DFT results

hydroxylated α-cristobalite SiO2(101) with 4.9 single silanols per nm², etch step (*NH)(*O)2SiF + HF(g) + HF(g) → (*O)2SiF2···*NH2 + HF(g) (HF adding across the Si-N back bond, with a second HF as the proton's relay; NH in place of one of the site's O neighbours), 1.63 nm² slab cell by transition-state theory on RPBE//r2SCAN+rVV10 (remark: r2SCAN+rVV10 missed its lab check on barriers; the products lie above the transition state) -> log10 of the rate constant of crossing the barrier in s⁻¹ (from the adsorbed state, 25 °C) 1.0, log10 of the rate constant of crossing the barrier in s⁻¹ (from the adsorbed state, 250 °C) 5.6, log10 of the rate constant of crossing the barrier in s⁻¹ (from the adsorbed state, 600 °C) 8.0
adsorbate-free Si-terminated Ge(001) surface with 2×1 periodicity, reaction AsH3(g) → AsH2* + H* (dissociative adsorption) at the two atoms of one dimer (bare Si and bare Si), in-plane supercell area 2.56 nm² by transition-state theory on HSE06-D3(BJ)//r2SCAN+rVV10 (remark: r2SCAN+rVV10 missed its lab check on barriers) -> log10 of the rate constant of crossing the barrier in s⁻¹ (from the adsorbed state, 300 °C) 8.2, log10 of the rate constant of crossing the barrier in s⁻¹ (from the adsorbed state, 400 °C) 8.9, log10 of the rate constant of crossing the barrier in s⁻¹ (from the adsorbed state, 500 °C) 9.4